Crystal	Case	Method	Remark	Shortest interatomic distance from the O atom to a bonded neighbor, Mo [Å]	Bader charge of the O atom [e]
interstitial O in a heterostructure of monoclinic HfO2(010) between Mo(110) electrodes	depth in electrode 3.4 Å (from interface 1), sheet density 9.4×10¹³ cm⁻²	DFT-r2SCAN	one site in one model	1.96	-1.27